{"compound": "tetragonal Hf4O4TeS3", "space_group": "I4mm", "system": "I4mm ordering, 43% unlike pairs", "method": "r²SCAN+D3(BJ)", "total energy with respect to the I4mm configuration with 57% unlike-atom pairs [meV/atom]": -0.013}